First-principles data

* W substituting for Al at the Σ3 (112)[1-10] symmetric tilt grain boundary in CsCl-type IrAl, one solute atom per 0.88 nm²: DFT-PBEsol (remark: not checked against measurements) segregation energy at the most stable site, relative to a substitutional site in bulk IrAl (negative = favorable segregation) -1.46 eV